Crystal, Space group, Functional, Formation energy [eV atom⁻¹]
TiMn5Co6, Immm, r²SCAN, -0.22
Ca2PdAg, P21/m, r²SCAN, -0.51